We ran r2SCAN+rVV10 on Hf3ZrMn4Rh4Ge4 (#215) (remark: doubtful: it includes the strain energy of another functional's geometry) and found that its energy of mixing from ZrMnRhGe and HfMnRhGe in the F-43m structure is -0.200 meV/atom.